First-principles data

When triclinic W<sub>2</sub>U<sub>11</sub>Li<sub>8</sub>Na<sub>2</sub>O<sub>44</sub> (P-1, No. 2) is calculated with DFT-r2SCAN, the ⟨V<sub>Bader</sub>⟩(Na) is 9.8 Å^3, the ⟨V<sub>Bader</sub>⟩(Li) is 3.5 Å^3, the ⟨V<sub>Bader</sub>⟩(U) is 14.2 Å^3, the ⟨V<sub>Bader</sub>⟩(W) is 9.3 Å^3 and the ⟨V<sub>Bader</sub>⟩(O) is 15.0 Å^3.

When monoclinic Nb<sub>3</sub>Cs<sub>2</sub>O<sub>5</sub>Cl<sub>7</sub> (C2/c, No. 15) is calculated with r²SCAN+rVV10, the ⟨V<sub>Bader</sub>⟩(Cs) is 36.2 Å^3, the ⟨V<sub>Bader</sub>⟩(Nb) is 10.0 Å^3, the ⟨V<sub>Bader</sub>⟩(O) is 15.3 Å^3 and the ⟨V<sub>Bader</sub>⟩(Cl) is 31.2 Å^3.

When hexagonal ZnCuLa (P-62m, No. 189) is calculated with DFT-r2SCAN, the ⟨V<sub>Bader</sub>⟩(La) is 23.1 Å^3, the ⟨V<sub>Bader</sub>⟩(Cu) is 19.9 Å^3 and the ⟨V<sub>Bader</sub>⟩(Zn) is 19.7 Å^3.

When C11H15N5S (P-1) is calculated with r²SCAN+rVV10, the ⟨V<sub>Bader</sub>⟩(C) is 8.7 Å^3, the ⟨V<sub>Bader</sub>⟩(H) is 5.6 Å^3, the ⟨V<sub>Bader</sub>⟩(N) is 16.1 Å^3 and the ⟨V<sub>Bader</sub>⟩(S) is 25.0 Å^3.

We ran DFT-r2SCAN on monoclinic Ag<sub>6</sub>SF<sub>5</sub> (C2/m, No. 12) and found that its ⟨V<sub>Bader</sub>⟩(Ag) is 17.1 Å^3, its ⟨V<sub>Bader</sub>⟩(S) is 17.9 Å^3 and its ⟨V<sub>Bader</sub>⟩(F) is 12.0 Å^3.

When triclinic W<sub>2</sub>CuCaO<sub>8</sub> (P-1, No. 2) is calculated with r²SCAN+U, the ⟨V<sub>Bader</sub>⟩(Ca) is 12.1 Å^3, the ⟨V<sub>Bader</sub>⟩(Cu) is 10.9 Å^3, the ⟨V<sub>Bader</sub>⟩(W) is 9.0 Å^3 and the ⟨V<sub>Bader</sub>⟩(O) is 13.8 Å^3.

We ran r²SCAN+U+rVV10 on triclinic CrInSbF<sub>6</sub> (P1, No. 1) and found that its ⟨V<sub>Bader</sub>⟩(In) is 25.8 Å^3, its ⟨V<sub>Bader</sub>⟩(Cr) is 12.7 Å^3, its ⟨V<sub>Bader</sub>⟩(Sb) is 17.9 Å^3 and its ⟨V<sub>Bader</sub>⟩(F) is 14.5 Å^3.

We ran DFT-r2SCAN on orthorhombic NiMg<sub>3</sub>Ca (Cmmm, No. 65) and found that its ⟨V<sub>Bader</sub>⟩(Ca) is 16.6 Å^3, its ⟨V<sub>Bader</sub>⟩(Mg) is 16.4 Å^3 and its ⟨V<sub>Bader</sub>⟩(Ni) is 45.1 Å^3.

When triclinic C<sub>18</sub>H<sub>18</sub>SiSn (P-1, No. 2) is calculated with r²SCAN+rVV10, the ⟨V<sub>Bader</sub>⟩(Sn) is 21.6 Å^3, the ⟨V<sub>Bader</sub>⟩(Si) is 12.1 Å^3, the ⟨V<sub>Bader</sub>⟩(C) is 11.9 Å^3 and the ⟨V<sub>Bader</sub>⟩(H) is 7.9 Å^3.

When monoclinic Ti<sub>3</sub>Am<sub>2</sub>O<sub>8</sub> (C2/m, No. 12) is calculated with r²SCAN+U, the ⟨V<sub>Bader</sub>⟩(Am) is 20.1 Å^3, the ⟨V<sub>Bader</sub>⟩(Ti) is 7.2 Å^3 and the ⟨V<sub>Bader</sub>⟩(O) is 13.5 Å^3.

When tetragonal CrTl<sub>4</sub>Br<sub>6</sub> (P4/mnc, No. 128) is calculated with r²SCAN+U+rVV10, the ⟨V<sub>Bader</sub>⟩(Tl) is 29.4 Å^3, the ⟨V<sub>Bader</sub>⟩(Cr) is 12.6 Å^3 and the ⟨V<sub>Bader</sub>⟩(Br) is 34.3 Å^3.

We ran DFT-r2SCAN on tetragonal AgNiBaP (P4/nmm, No. 129) and found that its ⟨V<sub>Bader</sub>⟩(Ba) is 27.5 Å^3, its ⟨V<sub>Bader</sub>⟩(Ni) is 12.1 Å^3, its ⟨V<sub>Bader</sub>⟩(Ag) is 27.1 Å^3 and its ⟨V<sub>Bader</sub>⟩(P) is 22.0 Å^3.

We ran r²SCAN+rVV10 on orthorhombic EuLiSb (Pnma, No. 62) and found that its ⟨V<sub>Bader</sub>⟩(Li) is 3.9 Å^3, its ⟨V<sub>Bader</sub>⟩(Eu) is 22.8 Å^3 and its ⟨V<sub>Bader</sub>⟩(Sb) is 50.0 Å^3.

When La2AgIrO6 (R-3) is calculated with DFT-r2SCAN, the ⟨V<sub>Bader</sub>⟩(Ag) is 16.0 Å^3, the ⟨V<sub>Bader</sub>⟩(La) is 18.6 Å^3, the ⟨V<sub>Bader</sub>⟩(Ir) is 11.1 Å^3 and the ⟨V<sub>Bader</sub>⟩(O) is 12.3 Å^3.

We ran DFT-r2SCAN on HfGa2Al8 (Immm) and found that its ⟨V<sub>Bader</sub>⟩(Hf) is 16.8 Å^3, its ⟨V<sub>Bader</sub>⟩(Ga) is 23.4 Å^3 and its ⟨V<sub>Bader</sub>⟩(Al) is 16.0 Å^3.

When Eu2SiO4(CO3) (P-1) is calculated with DFT-r2SCAN, the ⟨V<sub>Bader</sub>⟩(Eu) is 14.8 Å^3, the ⟨V<sub>Bader</sub>⟩(Si) is 2.8 Å^3, the ⟨V<sub>Bader</sub>⟩(C) is 2.7 Å^3 and the ⟨V<sub>Bader</sub>⟩(O) is 13.8 Å^3.